detailed balance with unit sticking on rev-vdW-DF2 run on SiCl3OC(CH3)(CHC(CH3)(O)) adsorbed on Sc/Si-terminated ScSi(010) (axes c < a < b) (remark: this method missed its lab check on binding energies; a lower, chelated state may have been missed) finished: log10(kd/s⁻¹) for desorption at 200 °C = -16.7, log10(kd/s⁻¹) for desorption at 300 °C = -10.5, log10(kd/s⁻¹) for desorption at 400 °C = -6.2
r2SCAN+rVV10 run on MgO with a hydroxylated (111) face carrying bridging OH at an areal density of 13.1 nm⁻², C atom (in C5H5MgO3; bonded to H and 2 C; C-C 1.36 to 1.46 Å) of the adsorbed product of the step O-Mg(C5H5)* + O3 → O-Mg(C5H5O3)* (earlier: MgCp2 binds at O-H and loses Cp as CpH), coverage = 1.09/nm2 (remark: the product may have lower forms) finished: bond length d(C-H) = 1.09 Å, vertical position with respect to the top non-H surface atom prior to adsorption = 3.3 Å
DFT (r2SCAN) run on Al₃Sc [Pm3̄m, no. 221], substitutional Sb on the Sc site, element-rich limits at μi = μi(pure element) or where a vacancy formation energy reaches zero, other compounds neglected (remark: not checked against measurements) finished: solution energy of Sb under Al-rich conditions, relative to bulk Sb = 2.48 eV, solution energy of Sb under Sc-rich conditions, relative to bulk Sb = 4.44 eV
DFT-PBEsol run on bare Al(111), band of the symmetric Si-C stretch of CH3 bonded to Si (one mode per cell) at the reacting site after the step SiMe3(NMe2) → SiMe3* + NMe2*, 1.1 nm² cell (remark: such values missed their lab check in r2SCAN+rVV10; the product may have lower forms) finished: harmonic vibrational frequency = 601 cm-1
ωB97M-V/SMD//B3LYP-D4 with 12 explicit outer waters plus a DLPNO-CCSD(T) correction found without them run on reaction [Pd(C₂H₃O₂)(H₂O)₃]⁺ + C₂H₃O₂⁻ ⇌ [Pd(C₂H₃O₂)₂(H₂O)₂] + H₂O in water, ligand, in any protonation state: acetate (remark: the same calculation in ωB97M-V/SMD missed its lab check; the method's mean absolute error on like measurements is 2.3 log units) finished: common logarithm of the equilibrium binding constant at 25 °C = 1.3
hybrid DFT (HSE06) run on (V_O + F) complex near the SiO₂/Si₀.₅Ge₀.₅(001) interface with Si₀.₅Ge₀.₅ coherently strained to Si, in the Si₀.₅Ge₀.₅, 0.3 Å away from interface 1 (remark: one site in one model; this method missed its lab check) finished: E(+1/-1) − EV, with EV of Si₀.₅Ge₀.₅ = 0.43 eV
optB88-vdW//rev-vdW-DF2 run on Ru/Si-terminated CsCl-type RuSi(110) precovered with 14.4 Si per nm², with PF₃ adsorbed, 0.97 nm² of surface per periodic cell (remark: the same calculation in rev-vdW-DF2 missed its lab check on clean surfaces; an adsorbed state may be short-lived) finished: adsorption energy E_ads (negative = bound) = -0.30 eV
transition-state theory with Eckart tunneling on r2SCAN-D4//ωB97X-D3(BJ) run on the gas-phase abstraction IrH(CO)4 + Cl → Ir(CO)4 + HCl (remark: not checked against measurements; in ωB97M-V at 300 °C it's limited by collisions, so only an upper bound; overstated, as the saddle lies below the reactants; strong spin-orbit coupling is left out) finished: log10 of the bimolecular rate constant in cm³/(molecule·s) at 100 °C (high-pressure limit) = -9.4, log10 of the bimolecular rate constant in cm³/(molecule·s) at 200 °C (high-pressure limit) = -9.4, log10 of the bimolecular rate constant in cm³/(molecule·s) at 300 °C (high-pressure limit) = -9.3, log10 of the bimolecular rate constant in cm³/(molecule·s) at 400 °C (high-pressure limit) = -9.3
r2SCAN with a full core hole run on amorphous indium gallium zinc oxide with an atomic ratio of In:Ga:Zn = 2:1:3, O atom (of a hydroxyl; neighbours Ga at 2.04 Å (which has 5 O), Zn at 2.17 Å (6 O), In at 2.36 Å (5 O); H at 0.972 Å; 0.97 Å from the defect) at interstitial H (charge +1; as a hydroxyl; nearest metals Ga at 2.5 Å, In at 2.5 Å, Ga at 2.8 Å, Zn at 2.9 Å and In at 2.9 Å), 1 eV broadening applied, energy calibrant: measured ZnO peak (remark: not checked against measurements; a learned potential made the glass) finished: O K-edge absorption intensity at the top of peak 1 of 3 (as a cross section) = 1.08 Mb, O K-edge XANES peak height (absolute cross section, 2nd of 3 peaks) = 1.35 Mb, O K-edge absorption cross section at the 3rd of 3 peaks = 0.67 Mb
DFT (r2SCAN) run on amorphous indium gallium zinc oxide with an atomic ratio of In:Ga:Zn = 3:1:1, In atom (bonded to 5 O; 3.51 Å from the defect) at an O vacancy with one H 3.9 Å away (charge +1; as H on metal; the missing O was bonded to 1 In and 3 Zn; the metals nearest to the vacant site are Zn at 2.0 Å, Zn at 2.1 Å, Zn at 2.4 Å, In at 2.5 Å and In at 3.0 Å) (remark: such values missed their lab check, which had only other elements; a learned potential made the glass; the sign means little, as η is near 1) finished: indium-115 quadrupolar coupling C_Q = 150 MHz, EFG asymmetry parameter η = 0.93
rev-vdW-DF2 with HSE06 band edges run on ordered Ga₀.₂₅Al₀.₇₅P [P4̄3m, no. 215], substitutional Nb on the Al site, ordered compound, μi set to the pure elements (remark: not checked against measurements) finished: E_form (EF at midgap) = 2.51 eV, equilibrium charge state for a mid-gap Fermi level = 1 e
optB86b-vdW on r2SCAN geometries run on VN [P6̄m2, no. 187], interstitial Ti (remark: not checked against measurements; it pushes an atom of V off its site) finished: Ti defect formation energy (reference: elemental bulk Ti) = 8.66 eV